Calculated properties

| compound | symmetry | theory | surface energy σ [J m⁻²] |
|---|---|---|---|
| rhombohedral Zr2MnFe3 (10-17) surface | R-3m, #166 | DFT-r2SCAN | 2.39 |